Computed values

Q: What does r2SCAN+U give for LaCoTeO6 [P312] (at 600 K)?
A: The frequency below which heat is carried in 100 nm grains (50%) is 86 cm-1 and the frequency below which heat is carried in 100 nm grains (90%) is 313 cm-1.

Q: What does r2SCAN+rVV10 give for ScAlSe3 [Pnma] (at 300 K)?
A: The frequency below which heat is carried in 100 nm grains (50%) is 61 cm-1 and the frequency below which heat is carried in 100 nm grains (90%) is 123 cm-1.

Q: What does r2SCAN+U give for BaV3O8 [P-1] (at 300 K)?
A: The frequency below which heat is carried in 100 nm grains (50%) is 63 cm-1 and the frequency below which heat is carried in 100 nm grains (90%) is 343 cm-1.

Task: estimate the r2SCAN meta-GGA result for Na2BeF4 [P21/c] (at 300 K).
Answer: frequency below which heat is carried in 100 nm grains (50%) 52 cm-1 and frequency below which heat is carried in 100 nm grains (90%) 190 cm-1